According to DFT (PBE), neutral Mg on the Sn site (MgSn) in ilmenite-type SnMgO$_{3}$ (space group R$\bar{3}$) (40-atom cell) has a M$_{tot}$ per cell of 2 Bohr magnetons and a max. atomic spin moment m$_{s}$ of 0.241 Bohr magnetons.
At the r2SCAN meta-GGA level, a neutral Sn vacancy (VSn) (site 1 of 3) in Sn$_{3}$GeO$_{8}$ (space group Pmmm) (24-atom cell) shows a M$_{tot}$ per cell of 4 Bohr magnetons and a max. atomic spin moment m$_{s}$ of 0.469 Bohr magnetons.
At the DFT (PBE) level, substitutional Bi on the Mg site (BiMg) in perovskite MgKF$_{3}$ (space group Pm$\bar{3}$m) (12.5% Bi) shows a M$_{tot}$ per cell of 1 Bohr magnetons and a max. atomic spin moment m$_{s}$ of 0.380 Bohr magnetons.
At the PBE+D3(BJ) level, substitutional Cd on the Ga site (CdGa) (next to 1 Ga and 3 Se) in Ga$_{2}$In$_{2}$SSe$_{3}$ (space group P3m1) (25% Cd) (remark: doubtful) shows a M$_{tot}$ per cell of 0.156 Bohr magnetons and a max. atomic spin moment m$_{s}$ of 0.057 Bohr magnetons.
At the DFT (PBEsol) level, a neutral Al vacancy (VAl) in AlGaO$_{3}$ (space group R$\bar{3}$) (40-atom cell) shows a M$_{tot}$ per cell of 3 Bohr magnetons and a max. atomic spin moment m$_{s}$ of 0.338 Bohr magnetons.
According to DFT-LDA, a neutral Cd vacancy (VCd) in CdH$_{2}$O$_{2}$ (space group P$\bar{3}$m1) (30-atom cell) has a M$_{tot}$ per cell of 2 Bohr magnetons and a max. atomic spin moment m$_{s}$ of 0.175 Bohr magnetons.
At the DFT (PBEsol) level, a neutral Br-on-Na antisite in NaBiF2Br2 (space group P4mm) (under +2% of biaxial strain in the (001) plane, 24-atom cell) shows a M$_{tot}$ per cell of 2 Bohr magnetons and a max. atomic spin moment m$_{s}$ of 0.878 Bohr magnetons.
At the DFT-LDA level, a neutral N vacancy in Al3InN4 (space group P-43m) (32-atom cell) (remark: doubtful) shows a M$_{tot}$ per cell of 0.313 Bohr magnetons and a max. atomic spin moment m$_{s}$ of 0.059 Bohr magnetons.
At the WC level, Sb substituting for Ge (site 1 of 2) in Ge5SiN8 (space group I-4) (1 in 10) (remark: doubtful: the moment doesn't fit the electron count, so bands are partly filled on this k-mesh) shows a M$_{tot}$ per cell of 0.521 Bohr magnetons and a max. atomic spin moment m$_{s}$ of 0.088 Bohr magnetons.
At the revPBE level, Mg substituting for Sc in ScGaAl2N4 (space group Pm) (under +3% of biaxial strain in the (010) plane ({11-20} on the underlying hexagonal axes), 1 in 4) shows a M$_{tot}$ per cell of 0.993 Bohr magnetons and a max. atomic spin moment m$_{s}$ of 0.232 Bohr magnetons.
According to HSE06 hybrid DFT, substitutional Cl on the O site (ClO) (next to 4 Be) in CuBe$_{3}$O$_{4}$ (space group Amm2) (1 in 16) has a M$_{tot}$ per cell of 3 Bohr magnetons and a max. atomic spin moment m$_{s}$ of 0.656 Bohr magnetons.
At the mBJ level, F substituting for O (next to 1 Sn) in Pb2TiSnO6 (space group I4mm) (8.33% F) shows a M$_{tot}$ per cell of 1 Bohr magnetons and a max. atomic spin moment m$_{s}$ of 0.372 Bohr magnetons.